1. SrHfO3 [P4/mbm], electrons: HSE06+SOC S (600 K, doping 1e+18 cm⁻³) -546 μV K⁻¹, S (600 K, doping 1e+19 cm⁻³) -351 μV K⁻¹, S (600 K, doping 1e+20 cm⁻³) -180 μV K⁻¹, S (600 K, doping 1e+21 cm⁻³) -62 μV K⁻¹
2. AlBS₄Zn [I-4, #82], at a temperature of 600 K: DFT-r2SCAN ω at 50% κph accumulation (100 nm grains) 69 cm^-1, ω at 90% κph accumulation (100 nm grains) 142 cm^-1
3. SbSeI [Pnma]: r2SCAN+SOC (remark: The undoped crystal's own electrons and holes change the coefficient by 10 μV/K or more up to 10¹⁸ per cm³ at 900 K, and the second set's often at heavier doping and lower temperature too. Those values hang on the gap, and on giving electrons and holes the same relaxation time. r2SCAN usually makes a gap too narrow. HSE06 gives these bands a gap of 1.81 eV) undoped Seebeck coefficient at 900 K in the density-of-states scattering model -795 μV K⁻¹
4. Rb2CO3 [P21/c]: DFT-r2SCAN Rb RMS displacement per axis at 298 K 0.150 angstrom, C RMS displacement per axis at 298 K 0.125 angstrom, O RMS displacement per axis at 298 K 0.166 angstrom
5. As₃GaIn₂ [I-4m2, #119]: r2SCAN+rVV10 vibrational free energy at 50 K 28 meV per atom, vibrational free energy at 100 K 23 meV per atom, vibrational free energy at 200 K 2 meV per atom, vibrational free energy at 298 K -31 meV per atom, vibrational free energy at 600 K -174 meV per atom, vibrational free energy at 1000 K -424 meV per atom
6. AgP₂Se₆Y [P-31c, #163]: r2SCAN+rVV10 Ag RMS displacement per axis at 298 K 0.292 angstrom, Y RMS displacement per axis at 298 K 0.123 angstrom, P RMS displacement per axis at 298 K 0.113 angstrom, Se RMS displacement per axis at 298 K 0.138 angstrom
7. Ba₅O₂P₂ [Fmmm, #69]: r2SCAN+rVV10 (remark: without LO-TO splitting) highest phonon wavenumber at q = 0 (without LO–TO splitting) 388 cm^-1
8. IrO₆RuSr [P312, #149], at a temperature of 600 K: DFT-r2SCAN percentage ratio of third-order to harmonic forces under classical thermal sampling 25, % of heat-carrying phonon scattering from 4ph processes 10, off-diagonal contribution to lattice thermal conductivity in percent 11
9. AgCrOF4 [P-1], at 300 K: r2SCAN+U (remark: metallic, and in good metals electrons carry most of the heat; the lattice part leaves out scattering by electrons, so may be too high) phononic part of the thermal conductivity for heat flow along the crystallographic a axis 4.2 W/m-K, b-axis lattice thermal conductivity 2.3 W/m-K, κph ∥ c 3.5 W/m-K
10. B₆GaO₁₂PZn₃ [R3m, #160]: DFT-r2SCAN root mean square atomic displacement (P, ∥ c, 298 K) 0.067 angstrom, square root of the mean-square displacement (MSD) of P along an axis normal to c at 298 K 0.073 angstrom, root mean square atomic displacement (O, ∥ c, 298 K) 0.066 angstrom, square root of the mean-square displacement (MSD) of O along an axis normal to c at 298 K 0.066 angstrom
11. C₂CaN₂S₂ [C2/c, #15]: DFT-r2SCAN Ca phonon band center 162 cm^-1, C phonon band center 763 cm^-1, N phonon band center 557 cm^-1, S phonon band center 238 cm^-1
12. CrN [P6₃/mmc, #194], at a temperature of 300 K: DFT-r2SCAN κL 81 W/m-K, isotope-pure lattice thermal conductivity (LTC) 83 W/m-K, phonon thermal conductivity κph in grains of size 100 nm 32 W/m-K, lattice thermal diffusivity αL 24 mm²/s, isochoric heat capacity per unit volume 3.34 MJ/(m³ K), heat-capacity-weighted mean anharmonic linewidth relative to frequency (%) 0.56 [observed: CrN (B1, Fm-3m): thermal conductivity 11.7 W/(m K)]
13. CoFeLa₂O₆ [R-3, #148]: r2SCAN+U La RMS displacement per axis at 0 K 0.033 angstrom, Co RMS displacement per axis at 0 K 0.033 angstrom, Fe RMS displacement per axis at 0 K 0.036 angstrom, O RMS displacement per axis at 0 K 0.058 angstrom
14. S₄V₃ [P6₃/m, #176], at a temperature of 300 K: DFT-r2SCAN phononic part of the thermal conductivity for heat flow along the crystallographic a axis 3.7 W/m-K, b-axis lattice thermal conductivity 3.7 W/m-K, κph ∥ c 8.8 W/m-K
15. Ca₂InPd₂ [C2/c, #15]: DFT-r2SCAN vibrational free energy at 50 K 23 meV per atom, vibrational free energy at 100 K 17 meV per atom, vibrational free energy at 200 K -7 meV per atom, vibrational free energy at 298 K -43 meV per atom, vibrational free energy at 600 K -197 meV per atom, vibrational free energy at 1000 K -462 meV per atom
16. Cl₂FTb [C2/c, #15], hole carriers: r2SCAN+SOC S (900 K, doping 1e+18 cm⁻³) 821 μV K⁻¹, S (900 K, doping 1e+19 cm⁻³) 623 μV K⁻¹, S (900 K, doping 1e+20 cm⁻³) 424 μV K⁻¹, S (900 K, doping 1e+21 cm⁻³) 228 μV K⁻¹